[r²SCAN+rVV10] bare Pt(111) surface, reaction Hf(OiPr)4 → C12H27HfO4* + H* (by C-H scission; Hf(OiPr)4 = tetraisopropoxohafnium), 1.67 nm² cell (remark: its electronic state is in doubt): atoms-in-molecules (AIM) charge of the reacting Pt atom at the transition state = -0.02 e, atoms-in-molecules (AIM) charge of the reacting C atom at the transition state = 0.81 e, atoms-in-molecules (AIM) charge of the reacting H atom at the transition state = -0.03 e